GeSi3 (P-4m2), Ga on Ge's site, an ordered alloy, in the growth that favours it most, with chemical potentials relative to the elements of 0 eV for Ga and 0 eV for Ge
functional: r²SCAN with HSE06 band edges + a hydrogenic model with r²SCAN's band mass
remark: not checked against measurements
formation energy E_f of the defect with charge 0 for a Fermi level at the top of the valence band: 0.87 eV

Ge-Si bond oxidation in an aqueous medium with HO2⁻ as the oxidant (SiGe represented by a Ge(SiH3)(OH)2-SiH3 cluster), 1 further explicit water, etchant at 1 mol/L, multistep oxidation
functional: ωB97M-V/SMD//B3LYP-D4
remark: this method missed its lab check; with so few waters the separated reactants lie too high, so the etchant seems too reactive; ωB97M-V's barriers for Ge and SiGe are far above those from measured etch rates
electronic part (gas phase) of the Gibbs activation barrier at 25 °C: 62.0 kJ/mol
implicit solvation contribution to the free energy barrier at 25 °C: -10.9 kJ/mol
ZPE correction to the activation free energy at 25 °C: -8.6 kJ/mol
thermal enthalpy contribution to the Gibbs free energy of activation at 25 °C: 2.9 kJ/mol
entropy term (-TΔS) of the free energy barrier at 25 °C: -7.1 kJ/mol

gaseous BMe2(OH)
functional: PBE0-D3(BJ)
total dipole moment: 1.38 D
highest occupied molecular orbital (HOMO) energy: -8.43 eV
computed ΔE_HOMO-LUMO: 8.13 eV
ZPE correction to the electronic energy: 242.4 kJ/mol
S°(298 K): 312 J/(mol K)
calculated harmonic wavenumber of the strongest IR absorption band: 1356 cm-1

isolated neutral Ni–Mo diatomic system, lowest electronic state found, relative to the separate atoms
functional: scalar-relativistic MP2
remark: not checked against measurements; less sure, as one determinant describes the pair poorly
E_int at R = 0.9 Å: 178.3 eV
E_int at R = 1 Å: 106.5 eV
E_int at R = 1.1 Å: 63.37 eV
E_int at R = 1.2 Å: 36.83 eV
E_int at R = 2 Å: -0.248 eV

gas-phase protolytic ligand exchange between Al(CH3)3 and HN(CH3)2 forming Al(N(CH3)2)(CH3)2 and CH4
functional: r²SCAN-D4//ωB97X-D3(BJ)
remark: the same calculation in ωB97M-V missed its lab check on activation energies
activation enthalpy at 298 K relative to the separated reactants on the singlet surface: -11.7 kJ/mol

appearance of O⁺ from gaseous ClNO under electron impact (co-products: NCl + 2 e⁻)
functional: PBE0-D3(BJ)//ωB97X-D3(BJ)
remark: not checked against measurements
thermochemical threshold E_th(0 K): 19.01 eV

HfF4(100) with one added HfF4 unit, ligand transfer F* + SiHCl(CH3)2 → Cl* + SiHF(CH3)2, which hands Cl to the added Hf atom (originally bonded to 6 F), 1.52 nm² cell
functional: r²SCAN+rVV10
remark: this method missed its lab check on barriers
activation barrier relative to the adsorbed state: 0.73 eV
transition state energy with respect to the separated reactants: -0.04 eV
reverse barrier from the adsorbed products: 0.89 eV
maximum energy climb along the path through desorption, from any state to a later one: 0.80 eV

single H atom trapped in an O vacancy in amorphous InGaZnO4, cooled at 3 K/ps
functional: DD-PBE0
remark: a learned potential made the glass; not checked against measurements; in r2SCAN it would probably ionise first at some sites
std. dev. of the lowest single-hop energy barrier over sites, H migration among metal sites, charge state +1: 0.71 eV
σ over sites of the lowest single-hop barrier for metal-bonded H to hydroxyl, charge +1: 0.28 eV

lone Ir adatom at a step of Rh(100) whose edge runs along a close-packed row
functional: RPBE
remark: the same calculation in r2SCAN+rVV10 missed its lab check on barriers
upper-terrace surface diffusion activation energy, hop mechanism: 1.142 eV
hop barrier for an adatom attached at the step's foot, moving along the step: 0.840 eV
energy barrier for an adatom at the upper step edge to hop down to the lower terrace: 1.354 eV
Ehrlich–Schwoebel barrier for hopping (step-descent saddle energy minus terrace saddle energy): 0.303 eV
energy barrier for an adatom at the upper step edge to descend by exchange with a step-edge atom: 0.842 eV
ΔE_ES for the exchange mechanism, E_TS(descent) − E_TS(terrace): -0.210 eV

adsorbate-free Si(001)-(2×1), reaction Ge2H6(g) → Ge2H5* + H* (dissociative adsorption; Ge2H5 goes to the Ge atom and H to the Si atom) at the two atoms of one dimer (bare Si and bare Ge), 2.36 nm² cell
functional: RPBE//r²SCAN+rVV10
remark: r2SCAN+rVV10 missed its lab check on barriers; a barrierless path may exist
activation barrier relative to the adsorbed state: 0.33 eV
E_TS relative to separated reactants: 0.36 eV
reverse barrier height E_b,rev: 1.81 eV
overall barrier height, largest energy difference between any state and a later, higher one: 0.36 eV

MoOF3 adsorbed on Mo(321)
functional: r²SCAN+rVV10//rev-vdW-DF2
remark: the same calculation in rev-vdW-DF2 missed its lab check on binding energies
adsorption free energy in the harmonic approximation at 200 °C and 10 Pa: -4.29 eV
adsorption free energy in the harmonic approximation at 300 °C and 10 Pa: -3.97 eV
adsorption free energy in the harmonic approximation at 400 °C and 10 Pa: -3.66 eV

amorphous Ga-Zn oxide (Ga:Zn = 2:1), O atom (bonded to 2 Ga and 2 Zn; to 2 Ga and 1 Zn without the defect; 3.42 Å from the defect) at an O vacancy holding one H (charge +1; as H on metal; the missing O was bonded to 3 Ga; nearest metals Ga at 1.9 Å, Ga at 2.4 Å, Ga at 2.6 Å, Ga at 3.0 Å and Zn at 3.3 Å)
functional: r²SCAN
remark: not checked against measurements; a learned potential made the glass; includes a lasting rearrangement of the glass; without the cell's charged background, about 0.2 eV higher per unit of positive charge; with the core hole its sign may differ
initial-state O 1s core-level binding energy shift relative to the O average in the defect-free film: 0.54 eV
initial-state ΔBE(O 1s) vs. the same atom without the defect: 0.33 eV